DFT results

## diamond-cubic Ge in #227, substitutional Mn (MnGe), at the measured lattice, charge -1, spin 2, about Cs symmetry, nucleus: Ge with 3 Ge at 2.43 to 2.44 Å and 1 Mn at 2.46 Å, 2.46 Å from the atom with the most spin
DD-PBE0 on HSE06 geometries results
remark: the isotropic part lacks core polarization
⁷³Ge Fermi contact hyperfine interaction: 1.11 MHz
⁷³Ge dipolar hyperfine constant T (A∥ = a_iso + 2T): 0.23 MHz

## rutile GeO2 in #136, F–vacancy complex (FO–VO), charge 0, spin 1/2, about C2v symmetry, nucleus: Ge with 4 O at 1.87 to 1.99 Å, with the most spin, mean of 2 alike
hybrid DFT (HSE06) results
remark: the isotropic part lacks core polarization
⁷³Ge Fermi contact hyperfine interaction: -835 MHz
⁷³Ge dipolar hyperfine constant T (A∥ = a_iso + 2T): -4.46 MHz